Computed values

| crystal | space group | method | result |
|---|---|---|---|
| PdS₂ | P3̄m1, #164 | PBE+D3(BJ) | electronic DOS in a window of about ±0.2 eV centered on the Fermi energy 0.328 states/eV per atom; average band velocity magnitude at E_F 4.256 10⁵ m/s; structural energy difference relative to the Pbca form 58.23 meV atom⁻¹ |
| rocksalt HfN | Fm3̄m, #225 | r²SCAN | electronic DOS in a window of about ±0.2 eV centered on the Fermi energy 0.301 states/eV per atom; average band velocity magnitude at E_F 11.02 10⁵ m/s |